Computed values

formula  space group  theory  mean Bader basin volume (C) [Å³]  mean Bader basin volume (H) [Å³]  mean Bader basin volume (O) [Å³]  mean Bader basin volume (N) [Å³]  mean Bader basin volume (Cl) [Å³]
C11H16ClNO3  P-1  r2SCAN+rVV10  9.5  4.7  18.5  13.0  33.5